Calculated properties

Calculations on tetragonal Ag₂CdGeSe₄ (I4̄, tetragonal) with HSE06 with spin-orbit coupling yield a theoretical band gap of 1.08 eV.
Calculations on monoclinic Ba₇LaCoFe₃S₁₆ (Pm, monoclinic) with r²SCAN+rVV10 yield a ρ of 4.35 g/cm³, a formation energy with respect to competing phases of 49 meV/atom, an atomization energy per atom of 4.82 eV/atom and a total density of states (TDOS) at E_F of 0.15 per eV per atom.
With DFT (LDA), we obtain for tetragonal CeNiGe₃ (I4mm, tetragonal) a ΔE_f of -0.60 eV/atom.
With DFT-PBEsol, we obtain for the (20-21) surface of Ta6CN2 (P-31m) a γ_surf of 3.24 J/m².
With r²SCAN+rVV10, we obtain for tetragonal SrCa₂SnTe₄ (I4/mmm, tetragonal) a ΔE_f of -1.52 eV/atom.
With DFT-r2SCAN, we obtain for ReB3 (P-3m1) an atomic volume of 8.4 A^3/atom.
With DFT-HSE06, we obtain for tetragonal AgMn₁₄S₁₄I (I4̄, tetragonal) a theoretical band gap of 3.24 eV.
Calculations on triclinic Mg₃Zn₁₅Ge₂F₄₀ (P1, triclinic) with DFT-HSE06 yield a bandgap calculated with spin–orbit coupling (SOC) of 4.44 eV and a formation energy with respect to competing phases of 35 meV/atom.
With DFT-r2SCAN, we obtain for rhombohedral YOsIr (R3̄m, rhombohedral) (remark: the magnetic order is undecided) a maximum local magnetic moment of 0.08 μB, a volume magnetization μ_0M of 0.02 T, a magnitude of the spin polarization at the Fermi level of 8 % and an energy of the lowest non-ferromagnetic order relative to the ferromagnetic state of 1 meV per magnetic atom.
With DFT-r2SCAN, we obtain for tetragonal RhIr₂O₆ (P4₂/mnm, tetragonal) a ΔE_f of -0.97 eV/atom.
Calculations on tetragonal NaNdCoSi (P4/nmm, tetragonal) with r²SCAN+rVV10 yield a bulk modulus B of 24 GPa.
Calculations on cubic AcSCl (F4̄3m, cubic) with HSE06's gap, shifted by Allen-Heine-Cardona theory (r²SCAN) and a learned potential's expansion (of a structure that only it relaxed) yield a band gap at 300 K using r2SCAN phonons of 4.25 eV.
With DFT-r2SCAN, we obtain for La3Cr2N6 (I4/mmm) a theoretical band gap of 0.00 eV.
Calculations on the cubic Os₄TlSb₁₂(100) surface (Im3̄, cubic) (slab: large) with RPBE yield an E_ads of OH (RPBE) of 0.12 eV, an E_ads of OOH (RPBE) of 3.22 eV and a difference in adsorption energies ΔΔE_ads(OH − OOH) at the RPBE level of -3.1 eV.
Calculations on the orthorhombic MnSn₃O₈(100) surface (Pmmm, orthorhombic) with r²SCAN+rVV10 yield a γ_surf of 1.46 J/m².
With DFT-HSE06, we obtain for tetragonal CdPt₄S₅ (I4̄m2, tetragonal) a theoretical band gap of 1.67 eV.